First-principles data

Task: estimate the r2SCAN+rVV10 result for a T-phase (P42/nmc) Hf₀.₅Zr₀.₅O₂ (001) film with 8 layers of metal ions and vacuum on both sides (indexed on a 3.6 × 3.6 × 5.2 Å cell, Hf and Zr in alternate planes, with 2 × (O replaced by 2 F) on each face per 26 Å² cell) (remark: not checked against measurements; it may have no barrier to the lower form; only metastable).
Answer: mean bond length in cation layer 7 (counted from the face with the higher vacuum level) 2.154 Å and mean bond length in cation layer 8 (counted from the face with the higher vacuum level) 2.084 Å